Crystal; Space group; System; Method; Remark; Result
LaSiBO₅; #14; -; HSE; -; formation energy -3.11 eV/atom
(011)-oriented LaBi₁₀CuTa₄O₂₈ surface; #1; -; r²SCAN; -; surface energy 0.59 J/m2
calcium gallium aluminum oxide (Ca₄Ga₇AlO₁₆); #31; -; r²SCAN; -; "shear modulus 106 GPa; Young's modulus 269 GPa"
RbBa₂Hf₂TaO₉; #63; -; HSE; -; calculated band gap 3.35 eV
intermetallic Co₅Au₂Al₆; #166; -; r²SCAN; -; "density 8.48 g/cm³; energy above competing phases 66 meV/atom; cohesive energy 4.42 eV/atom; states at Fermi level 0.26 per eV per atom"
cobalt nickel copper telluride (Co₃Ni₂CuTe₂); #156; -; r²SCAN; -; bulk modulus 45 GPa
Na3PO3S; R3c; -; HSE; -; calculated band gap 5.46 eV
copper sulfide (Cu₃S₂); #113; -; r²SCAN; the magnetic order is undecided; net magnetic moment 0.13 μB/atom
LiIn₂SbTe₂; #119; -; r²SCAN+rVV10; -; "shear modulus 15 GPa; Young's modulus 38 GPa"
chromium molybdenum oxide (CrMoO₄); #113; -; r²SCAN+U; -; formation energy -2.16 eV/atom
Na2Pb2TeSe2; R-3m; -; r²SCAN+rVV10; -; calculated band gap 1.59 eV
KWO3F; P21/m; -; an optimally tuned hybrid (PBE-based, with a spin-orbit correction); -; calculated excess of the least direct gap over the band gap, by the optimally tuned hybrid 0.00 eV
zirconium iron silicide (ZrFeSi); #62; -; r²SCAN; -; "density 6.29 g/cm³; energy above competing phases -37 meV/atom; cohesive energy 5.71 eV/atom; states at Fermi level 0.25 per eV per atom"
intermetallic LaCeNiCu₂; #63; -; GGA-PBEsol; -; volume 19.7 Å³/atom
zinc platinum ruthenium oxide (ZnPt₂Ru₃O₁₂); #35; -; r²SCAN; -; volume 10.7 Å³/atom
scandium vanadium nitride (ScVN); #129; -; r²SCAN; -; "largest atomic moment 0.83 μB; magnetisation 0.10 T; size of the spin polarisation at Fermi level 15 %; lead of parallel spins over the best other order -22 meV per magnetic atom"
(112̄)-oriented Cu₂CdGe₃S₈ surface; #5; -; r²SCAN; may be polar; surface energy 0.42 J/m2
intermetallic Fe₂Ga; #139; -; r²SCAN; -; "shear modulus 65 GPa; Young's modulus 172 GPa"
sodium gadolinium iodide (NaGdI₄); #10; -; r²SCAN; -; volume 42.3 Å³/atom
rubidium thallium vanadium oxide (RbTl₃V₂O₇); #164; -; r²SCAN; -; net magnetic moment 0.00 μB/atom
Lu₆PtGe₂Si₈; #25; -; r²SCAN; -; net magnetic moment 0.00 μB/atom
magnesium tungsten oxide (Mg₃WO₆); #139; -; HSE; -; calculated band gap 1.42 eV
Cs2Ir3Sb3; P63/mcm; face: (0 0 1); r²SCAN+rVV10, with faces that a learned potential relaxed and DFT didn't; -; formation energy of a 5 nm particle, from slabs that a learned potential relaxed and DFT didn't 0.071 eV per atom
strontium niobium oxide (Sr₇Nb₂O₁₂); #148; (101̄4) facet; r²SCAN; -; surface energy 0.96 J/m2
sodium titanium nitride (NaTi₂N₃); #164; -; r²SCAN; -; calculated least direct gap 1.69 eV
HgZn7S8; P3m1; -; r²SCAN+rVV10; -; formation energy -0.86 eV/atom
Ag₄Hg₄V₃O₁₂(AsO₄); #3; -; HSE; -; calculated band gap with spin-orbit coupling 2.54 eV
K2MgTiO4; I-4; -; HSE; -; volume 16.3 Å³/atom
intermetallic MgCrPt₂; #123; -; r²SCAN; -; "shear modulus 71 GPa; Young's modulus 185 GPa"
tantalum nickel silicide (Ta₁₆Ni₃Si₄); #89; -; r²SCAN; -; net magnetic moment 0.00 μB/atom
aluminum vanadium oxide (Al₃VO₆); #13; (001) facet; r²SCAN+U; -; surface energy 1.67 J/m2
intermetallic Zr₆Ru₆OsAl; #148; -; r²SCAN; -; "density 9.67 g/cm³; energy above competing phases 5 meV/atom; cohesive energy 6.70 eV/atom; states at Fermi level 0.21 per eV per atom"